Simulation summary

According to r2SCAN-L, rhombohedral potassium sodium silver antimonide K2NaAg3Sb2 (R-3m, no. 166) has an atomic volume of 30.3 Å³ per atom. At the HISS level, tetragonal zirconium niobium arsenide ZrNbAs (I4/mmm, no. 139) ((001) biaxial strain, ε = -0.8%) shows an atomic volume of 17.9 Å³ per atom.